Calculated properties

formula & space group & case & functional & remark & result & observed \\
\hline
Hf3N2O3 & #63 & (100) surface plane & r²SCAN+rVV10 & - & E_surf 1.52 J/m2 & - \\
HgP & #166 & - & r²SCAN+rVV10 & - & magnetic moment 0.00 μ_B/atom & - \\
Ca3CuSr & #11 & - & r2SCAN & - & smallest principal value of the phonon-limited resistivity tensor at room temperature 19.94 μΩ-cm & - \\
Mg2CdTe3 & Cc & - & MPB, on r²SCAN with the gap of HSE06 & - & min. wavelength for anomalous dispersion (negative β_2) in a waveguide 844 nm & - \\
As2MnTi & #164 & - & r2SCAN & - & crystal density 6.02 g/cm³; E_hull (compound itself excluded from the hull) -25 meV atom⁻¹; E_coh 4.19 eV atom⁻¹; density of states at the Fermi level 0.43 per eV per atom & - \\
BiScO4 & P2/c & - & r²SCAN+rVV10 & - & magnetic moment 0.00 μ_B/atom & - \\
Cu2GeSeTe2 & #44 & - & r2SCAN & - & G 25 GPa; Young's modulus (Y) 67 GPa & - \\
Mo2SeTe3 & #156 & - & r²SCAN+rVV10 & - & G 31 GPa; Young's modulus (Y) 75 GPa & - \\
Rb2SeS2 & Cmc21 & - & r²SCAN+rVV10 & - & mean atomic volume 30.2 Å³ per atom & - \\
cristobalite-type boron arsenate & - & - & r²SCAN+rVV10 & - & G 47 GPa; Young's modulus (Y) 112 GPa & - \\
ScCo2Si2 & I4/mmm & - & r2SCAN & - & magnetic moment 0.00 μ_B/atom & - \\
Cu2Mg(PO4)2 & P21/c & - & HSE06 & - & magnetic moment 0.00 μ_B/atom & - \\
As3SSc4 & #65 & - & r²SCAN+rVV10 & - & magnetic moment 0.00 μ_B/atom & - \\
AlCdCuTe3 & #8 & - & r²SCAN with independent particles and HSE06's gap & - & difference in optical absorption threshold between polarizations 0.30 eV; high-frequency dielectric constant ε_∞ in the independent-particle approximation 7.82; theoretical maximum solar cell efficiency for a film 500 nm thick 25.9 %; optical absorption coefficient α at 589 nm 3.60 per μm & - \\
pyrochlore Lu2Mn2O7 & - & - & r2SCAN & - & crystal density 8.08 g/cm³; E_hull (compound itself excluded from the hull) -81 meV atom⁻¹; E_coh 6.11 eV atom⁻¹ & - \\
BaIn6Ir & #71 & (010) surface plane & r2SCAN & - & E_vac − E_F 3.95 eV & - \\
GeO8Zr3 & #121 & temperature: 600 & HSE06 & - & κ_L,c (600 K, BTE, HSE06) 1.89 W/(m K) & - \\
Cu3Dy3Sb4 & #220 & (310) surface plane & r2SCAN & perhaps lowered by a distortion & E_surf 1.05 J/m2 & - \\
Zn3BeTe4 & P-43m & - & HSEsol & - & electronic part of the relative permittivity (ε_el) 7.32; lowest Γ-point optical vibrational wavenumber 60 cm-1; highest Γ-point phonon frequency including LO–TO splitting 445 cm-1 & - \\
Mo6O17Tl & #164 & - & r2SCAN & - & calculated band gap 0.00 eV & band gap = 0 eV (metallic, no gap) \\
CaGe7Rh3 & #167 & - & r²SCAN+rVV10 & - & crystal density 7.76 g/cm³; E_hull (compound itself excluded from the hull) 12 meV atom⁻¹; E_coh 4.85 eV atom⁻¹; density of states at the Fermi level 0.24 per eV per atom & - \\
Ge5La2Ru3 & #72 & - & r2SCAN & - & enthalpy of formation -0.68 eV atom⁻¹ & - \\
CaMg6MnO8 & #123 & - & r²SCAN+U & - & magnetic moment 0.00 μ_B/atom & - \\
AlIn3N4 & #8 & - & HSE06 & - & calculated band gap 1.44 eV & - \\
AsHS2 & #33 & (110) surface plane & PBEsol & - & E_surf 0.09 J/m2 & - \\
RuTc & #187 & - & r2SCAN & - & crystal density 11.95 g/cm³; E_hull (compound itself excluded from the hull) 15 meV atom⁻¹; E_coh 6.34 eV atom⁻¹; density of states at the Fermi level 0.83 per eV per atom & - \\
C6TaTi5 & #12 & (10-1) surface plane & r2SCAN & - & E_vac − E_F 4.18 eV & - \\
Ag2GaInO4 & #10 & - & HSE06 & - & calculated E_g^dir 1.79 eV; calculated electronic band gap E_g with SOC included 1.68 eV; crystal density 7.20 g/cm³; E_hull (compound itself excluded from the hull) 28 meV atom⁻¹ & - \\
GaIrSc2 & #225 & - & r2SCAN & - & resistivity ρ at 300 K 28.5 μΩ-cm & - \\
AgAsS & Pnma & - & r²SCAN+rVV10 & - & mean atomic volume 23.0 Å³ per atom & - \\
BeCu2SiTe4 & #82 & - & r²SCAN+rVV10 & - & crystal density 5.67 g/cm³; E_hull (compound itself excluded from the hull) 6 meV atom⁻¹; E_coh 3.57 eV atom⁻¹ & - \\
Ca5N5Ta & #57 & - & HSE06, with r²SCAN's spin-orbit correction & - & calculated absorber energy bandgap (E_g) in the photodiode 2.51 eV & - \\